Formula & Space group & Functional & High-frequency dielectric constant & Lowest optical phonon frequency ω$_{opt}$(Γ) [cm⁻¹] & Maximum phonon frequency ω$_{max}$ at Γ (with NAC) [cm⁻¹] \\
\hline
CdZrF$_6$ & R$\bar{3}$, rhombohedral & r2SCAN+U & 2.13 & 67 & 629 \\